Simulation summary

At the DFT (r2SCAN) level, P on Si's site in ZrSiO4 (I41/amd) shows an E(+/-) - E_VBM of 4.79 eV.
According to hybrid DFT (HSE06), Cl on the O site (ClO) in TaOI2 (C2/m, monoclinic) has an E(+/0) - E_VBM of 1.42 eV and an E_CBM - E(+/0) of 0.26 eV.
According to hybrid DFT (HSE06), the Cu interstitial (Cu_i) in Te (R-3, rhombohedral) has an E(+/-) - E_VBM of 0.59 eV and an E_CBM - E(+/-) of 0.30 eV.
At the hybrid DFT (HSE06) level, Hg vacancy in HgCd2S3 (Cmc21) (remark: further charges may be stable) shows an E(4+/2+) - E_VBM of 0.15 eV, an E_CBM - E(4+/2+) of 1.46 eV, an E(2+/0) - E_VBM of 0.71 eV, an E_CBM - E(2+/0) of 0.90 eV, an E(0/2-) - E_VBM of 0.84 eV and an E_CBM - E(0/2-) of 0.78 eV.